Calculated properties

1. Zn3In2S6 (space group P3m1): r²SCAN+rVV10 mean Bader basin volume (Zn) 13.2 Å³, mean Bader basin volume (In) 16.7 Å³, mean Bader basin volume (S) 26.8 Å³